First-principles data

Within DFT (r2SCAN), Pt on Si's site in Ni2Si (Pnma) (rich limits set by the pure elements or spontaneous vacancies, ignoring other compounds) (remark: not checked against measurements) is found to have a defect formation energy of dissolved Pt, Ni-rich chemical potentials, bulk Pt reference of 0.33 eV and a defect formation energy of dissolved Pt, Si-rich chemical potentials, bulk Pt reference of 1.91 eV.
Within HSE06-D3(BJ)//r²SCAN+rVV10 with a ωB97M-V cluster correction, the reaction SnCl2(g) → SnCl2* (addition to dangling bonds; the Sn atom bridges the two sites) at the two atoms of one dimer (bare Ge and bare Ge) on otherwise chlorine-covered germanium (001)-(2×1) surface (cell cross-section 2.56 nm² parallel to the surface) (remark: not checked against measurements) is found to have a reaction energy with the separated reactants as the zero of energy, to the product of -0.76 eV.